{"compound": "MgZnO2", "space_group": "C2/m", "system": "at 2.5 GPa", "method": "r2SCAN", "maximum first-shell Zn–neighbour separation r_max [Å]": 2.129, "ΔV/V0 [%]": -1.325}
{"compound": "orthorhombic BeSeTeZn", "space_group": "Pmm2", "system": "+0.5% uniaxial deformation along [001]", "method": "r2SCAN", "maximum first-shell Zn–neighbour separation r_max [Å]": 2.597, "mean transverse strain ε_trans [%]": -0.162}